Calculated properties

| compound | case | functional | remark | result |
|---|---|---|---|---|
| clean Cu(111) | Sb atom (bonded to 3 C, and to 3 Cu of the surface) of intact adsorbed SbMe3, at a coverage of 1.14/nm² | r²SCAN on r²SCAN+rVV10 geometries | - | Bader atomic charge q(Sb) in the electronic ground state 1.17 e; net Bader charge of the core-ionized antimony atom, core-hole charge included 1.12 e; Bader electron gain ΔN of the adsorbate in response to core ionization (overestimates the transferred charge) 0.74 |
| a-Y2Si2O7 | reaction Y-O + H2O → Y-OH + H-O of one molecule with one Y-O bond, at one 2.26 Å bond picked for a low product, with the attacked Y bonded to 8 O, and the leaving O to 1 Si and 2 Y at angles of 98° and 141° to the bond | rev-vdW-DF2 on r²SCAN+rVV10 geometries | not checked against measurements; a learned potential made the glass; other bonds change too; the search is unsure in glasses with a metal | ΔE(free molecule + empty glass → pre-reaction complex) -1.52 eV |